DFT results

DFT-r2SCAN run on Rb2Ag2TiSe4 in C222 finished: hole effective mass (harmonic mean over directions) = 0.726 m₀, median photon energy of the optical transitions = 4.957 eV